Computed values

r2SCAN+rVV10 gives the (01-18) surface of Y2Al2Si2As (R-3m) a surface energy per unit area of 1.05 J m-2.
HSE06 predicts that Ba2In2O6Sr (I4/mmm) (non-spin-polarized) has a calculated band-gap energy of 2.25 eV.